Calculated properties

With r2SCAN, we obtain for Sc4SbAsSe2 (space group P2/m) a C11 of 146 GPa, a C12 of 41.8 GPa, a C13 of 54.4 GPa, a C22 of 147 GPa, a C23 of 55.7 GPa and a C33 of 135 GPa.

Calculations on ordered SrRhGe0.5Si0.5 (space group P4mm) with r²SCAN+rVV10 yield a C11 of 132 GPa, a C12 of 47.6 GPa, a C13 of 20.2 GPa, a C33 of 27.9 GPa, a C44 of 23.6 GPa and a C66 of 71.8 GPa.

With r2SCAN, we obtain for zirconium tetrafluoride (space group P42/m) a C16 of 9.3 GPa.

Calculations on C10H7F2N3O (space group P-1) with r²SCAN+rVV10 yield a C45 of 1.5 GPa, a C46 of -2.5 GPa and a C56 of -1.2 GPa.

Calculations on La2CoHfO6 (space group P21/c) with r²SCAN+U yield a C44 of 87.1 GPa, a C55 of 70.7 GPa, a C66 of 56.2 GPa, a C15 of 0.5 GPa, a C25 of -1.5 GPa and a C35 of -3.3 GPa.

With r²SCAN+rVV10, we obtain for Ba3SrSb2 (space group Immm) a C11 of 46.7 GPa, a C12 of 13.0 GPa, a C13 of 12.8 GPa, a C22 of 50.6 GPa, a C23 of 18.1 GPa and a C33 of 66.7 GPa.

Calculations on Sc6IrSb2 (space group P-62m) with r2SCAN yield a C11 of 128 GPa, a C12 of 75.0 GPa, a C13 of 57.0 GPa, a C33 of 119 GPa and a C44 of 55.2 GPa.

Calculations on CoGaCrO4 (space group P4122) with r²SCAN+U yield a C11 of 317 GPa, a C12 of 107 GPa, a C13 of 158 GPa, a C33 of 267 GPa, a C44 of 106 GPa and a C66 of 54.1 GPa.

Calculations on Sr2MgAl3 (space group R-3m) with r2SCAN yield a C11 of 88.5 GPa, a C12 of 23.1 GPa, a C13 of 17.6 GPa, a C33 of 103 GPa, a C44 of 34.0 GPa and a C14 of 2.1 GPa.

With r²SCAN+rVV10, we obtain for Y4PtTe2S (space group P2/m) a C44 of 48.8 GPa, a C55 of 44.5 GPa, a C66 of 38.2 GPa, a C15 of -14.9 GPa, a C25 of 19.9 GPa and a C35 of -0.6 GPa.

Calculations on Cu2Au2Ge (space group C2/m) with r2SCAN (remark: elastically unstable) yield a C11 of 171 GPa, a C12 of 111 GPa, a C13 of 124 GPa, a C22 of 166 GPa, a C23 of 105 GPa and a C33 of 183 GPa.

With r²SCAN+rVV10, we obtain for C4H7CdN3O6S (space group P-1) a C45 of 1.7 GPa, a C46 of 0.0 GPa and a C56 of -8.6 GPa.

With r2SCAN, we obtain for La5Ni2Au (space group I4/mcm) a C11 of 60.4 GPa, a C12 of 50.3 GPa, a C13 of 41.9 GPa, a C33 of 59.3 GPa, a C44 of 7.8 GPa and a C66 of 5.1 GPa.

Calculations on NbCo3B2 (space group P6/mmm) with r2SCAN yield a C11 of 513 GPa, a C12 of 131 GPa, a C13 of 220 GPa, a C33 of 468 GPa and a C44 of 201 GPa.

Calculations on NbV2P (space group Cmcm) with r2SCAN yield a C11 of 340 GPa, a C12 of 144 GPa, a C13 of 149 GPa, a C22 of 369 GPa, a C23 of 139 GPa and a C33 of 356 GPa.

With r2SCAN, we obtain for Nb5Pd4Si4 (space group I4/m) a C16 of -5.6 GPa.

Calculations on ScRhZn4 (space group F-43m) with r2SCAN yield a C11 of 252 GPa, a C12 of 73.8 GPa and a C44 of 82.5 GPa.

Calculations on Nb2Ni7 (space group C2/m) with r2SCAN yield a C46 of 10.4 GPa.

Calculations on In7Ga2Bi2 (space group C2/m) with r2SCAN (remark: elastically unstable) yield a C44 of -3.0 GPa, a C55 of 6.6 GPa, a C66 of 2.6 GPa, a C15 of 1.5 GPa, a C25 of 5.9 GPa and a C35 of 0.4 GPa.

With r²SCAN+U, we obtain for tetragonal La4310 a C11 of 326 GPa, a C12 of 97.6 GPa, a C13 of 112 GPa, a C33 of 307 GPa, a C44 of 85.6 GPa and a C66 of 81.2 GPa.

Calculations on PdPt4Ag4 (space group I4/mmm) with r2SCAN yield a C11 of 251 GPa, a C12 of 106 GPa, a C13 of 146 GPa, a C33 of 215 GPa, a C44 of 73.0 GPa and a C66 of 26.1 GPa.

With r2SCAN, we obtain for VMo (space group Pm-3m) a C11 of 401 GPa, a C12 of 157 GPa and a C44 of 42.5 GPa.

With r²SCAN+rVV10, we obtain for C26H32Cd2N6O12 (space group P-1) a C11 of 19.5 GPa, a C12 of 14.9 GPa, a C13 of 8.8 GPa, a C22 of 46.5 GPa, a C23 of 17.5 GPa and a C33 of 39.6 GPa.

Calculations on La3RhTe2 (space group I4/mmm) with r²SCAN+rVV10 yield a C11 of 79.6 GPa, a C12 of 54.5 GPa, a C13 of 26.1 GPa, a C33 of 128 GPa, a C44 of 22.4 GPa and a C66 of 48.3 GPa.

Calculations on β-nickel pyrophosphate with r²SCAN+U yield a C44 of 112 GPa, a C55 of 75.4 GPa, a C66 of 38.4 GPa, a C15 of 16.2 GPa, a C25 of 22.9 GPa and a C35 of 15.0 GPa.

Calculations on nickelblödite (Na2Ni(SO4)2·4H2O) with r²SCAN+U yield a C46 of -3.6 GPa.

With r2SCAN, we obtain for Ta4WMn (space group P4/mmm) a C11 of 385 GPa, a C12 of 167 GPa, a C13 of 161 GPa, a C33 of 358 GPa, a C44 of 77.7 GPa and a C66 of 67.4 GPa.

With r²SCAN+rVV10, we obtain for C12H8Cl2MnN4 (space group P21/c) a C44 of 7.7 GPa, a C55 of 3.8 GPa, a C66 of 2.0 GPa, a C15 of -0.3 GPa, a C25 of -1.5 GPa and a C35 of 3.3 GPa.

With r2SCAN, we obtain for La5Ir3Al2 (space group I213) a C11 of 115 GPa, a C12 of 53.8 GPa and a C44 of 18.1 GPa.

With r2SCAN, we obtain for Cr2AsN (space group Pmmn) a C44 of 134 GPa, a C55 of 103 GPa and a C66 of 106 GPa.

Calculations on AlVF6 (space group R-3) with r²SCAN+U yield a C11 of 89.9 GPa, a C12 of -28.8 GPa, a C13 of 32.9 GPa, a C33 of 137 GPa, a C44 of 73.4 GPa and a C14 of -33.5 GPa.

With r²SCAN+rVV10, we obtain for K2AuP (space group Cmcm) a C11 of 58.2 GPa, a C12 of 15.3 GPa, a C13 of 7.1 GPa, a C22 of 60.1 GPa, a C23 of 28.2 GPa and a C33 of 39.4 GPa.